First-principles data

When Hf3NbFe8 (space group P3m1) (-0.8% uniaxial strain along [0001]) is calculated with DFT (PBE), the lattice constant a is 4.916 Å, the lattice constant c is 7.919 Å, the density is 10.77 g/cm³, the mean distance to the nearest neighbour is 2.567 Å, the shortest distance from Hf to its first shell of neighbours is 2.806 Å and the longest distance from Hf to its first shell of neighbours is 3.012 Å.
When ordered W₀.₅Mo₀.₅O₃ (space group Imma) (uniaxial [010] strain of +1.5%) is calculated with r2SCAN meta-GGA, the volume is 14.2 Å³/atom.
When BaCaTi2O6 (space group I-42m) (+3.6% biaxial strain in the (100) plane) is calculated with HSE03, the calculated smallest direct gap is 3.133 eV.
We ran DFT (PBEsol) on Au₂Na (space group Fd3̄m) and found that its calculated band gap is 0.00 eV.
We ran rSCAN on LaBiTi2O6 (space group P4/mmm) and found that its net moment is 0.14 μB/atom.
When HgZn2SeTe2 (space group P3m1) (at 2 GPa) is calculated with DFT (PBEsol) (remark: without LO-TO splitting), the top optical phonon is 201 cm-1.
When Co₃Rh₃WTa (space group P4̄m2) is calculated with SevenNet-0 (machine-learned potential) (remark: without LO-TO splitting), the top optical phonon is 199 cm-1.
We ran DFT (PBEsol) on ordered Si₀.₅Ge₂.₅N₄ (space group Pm) (sheared by +0.75% between the [010] and [001] axes) (remark: doubtful) and found that its hole mass (harmonic mean over directions) is 5.858 m_e.
When ordered Sn₀.₅Ge₀.₅O₂ (space group P4̄2₁m) is calculated with PET-MAD-S 1.6+D3(BJ) (machine-learned potential), the elastic constant C44 is 115.8 GPa, the Poisson's ratio (Hill average) is 0.278, the longitudinal speed of sound in a polycrystal is 7.495 km/s, the transverse speed of sound in a polycrystal is 4.153 km/s and the elastic Debye temperature is 627.4 K.
We ran LDA (VWN) on Al2SbAs (space group P-4m2) (at 4 GPa) and found that its calculated smallest direct gap is 0.622 eV.
When LiAsF₆ (space group R3̄) (sheared by +2.25% between the [112̄0] and [11̄00] axes) is calculated with mBJ, the calculated band gap is 8.00 eV.
We ran HSE06+D3(BJ) on Au₂AgN (space group P4/mmm) (-0.5% biaxial strain parallel to (001)) and found that its calculated smallest direct gap is 1.035 eV.